DFT results

Crystal	Symmetry	Case	Method	Remark	Result	lab value
columbium	-	slab model of the (001) surface, about 14 Å thick, with Ti for the outermost Nb	HSE12	doubtful	WF 4.04 eV	-
WV2IrO8	Imm2, no. 44	(100)-oriented surface, 9.8 Å film	vdW-DF-C09	-	net magnetization 0.11 μB/atom	-
CsNbP2O8	C2/m	Br substituting for O (site 3 of 3), 1 in 24	DD-RSH-CAM	-	theoretical gap between the highest occupied and lowest unoccupied levels 4.128 eV; total magnetic moment per cell 1 μ_B; largest local spin magnetic moment μ_spin 0.816 μ_B	-
CdMn2Br6	C2/m, no. 12	2D form, 2 layers	rev-vdW-DF2	-	E_vac − E_CBM 4.68 eV	-
yttrium orthoscandate	R-3, no. 148	neutral Sc_i, 40-atom cell, from the pure elements	SevenNet-0 (machine-learned potential)	-	defect formation energy 2.48 eV	-
VPtSe3Te	Pm, no. 6	-	r²SCAN+D3(BJ)	-	net magnetization 0.17 μB/atom	-
BaMg2Ag4	I4/mmm, no. 139	neutral H_i, 28-atom cell, from the pure elements	mBEEF	doubtful: it includes the strain energy of another functional's geometry	defect formation energy 0.35 eV	-
La2Pd2Au3	C2/m, no. 12	-	hybrid DFT (HSE06)	doubtful: it includes the strain energy of another functional's geometry	enthalpy of formation -0.87 eV/atom	-
HfPt2Cu	-	slab model of the (100) surface, about 8 Å thick ({110} on the underlying tetragonal axes), with Ag for the outermost Cu	MS-B86bl	-	theoretical band gap 0.00 eV	-
Ba2GeAs2	P21/c, no. 14	Sb_As (site 2 of 2), 1 in 16	hybrid DFT (HSE06)	-	theoretical max. energy gap near EF 0.913 eV; theoretical gap between the highest occupied and lowest unoccupied levels 0.913 eV	-
calcite-type iron(III) borate	-	-	DFT (LDA)	-	largest local spin magnetic moment μ_spin 3.571 μ_B	ordered moment 4.7 μB (for Fe, 77 K)
Mg2MnSe3	Imm2	-	HSE12	not the ground state	largest local spin magnetic moment μ_spin 4.545 μ_B	-